DFT results

| Compound | Case | Method | Remark | Result |
|---|---|---|---|---|
| wurtzite ZnO alloyed with Li and B at 16.7% and 16.7% of the cation sites, respectively | zero stress, single Zn32Li8B8O48 SQS, lowest-energy unconstrained switching path found, 48 f.u. reversed | PBEsol | not checked against measurements | polarization switching barrier 61.1 meV per formula unit |
| wurtzite AlN alloyed with Zn and Si at 8.33% and 8.33% of the cation sites, respectively | (0001) film, -2% biaxial strain, Al40Zn4Si4N48 SQS cell, homogeneous polarization switching via the h-BN-like structure | r2SCAN+rVV10 | not checked against measurements | polarization switching barrier 611.3 meV per formula unit; relative energy of the reversed state (initial state = 0, dopants not redistributed) 0.8 meV per formula unit; Psp (half the switching charge along c) 146.1 μC/cm² |